Simulation summary

InGa5PSb5 (space group P3m1, No. 156), neutral v_Ga (site 5 of 5), 36-atom host supercell by HSE03 (remark: doubtful: the moment doesn't fit the electron count, so bands are partly filled on this k-mesh) => computed E_gap (HOMO-LUMO) 0.000 eV, net spin magnetization integrated over the cell 1.18 μ_B, max. atomic spin moment ms 0.188 μ_B
Pt8Si (space group I4/mmm) by PBEsol => computed VBM–CBM gap 0.0 eV
Cs2Ga2As2O(110) surface (space group C2/m, No. 12), 7.6 Å thick film by LDA => conduction band minimum below the vacuum level 1.9 eV
MgCd2STe2(010) surface (space group Cm, No. 8), 4.4 Å thick film by PBEsol => ionization energy 5.8 eV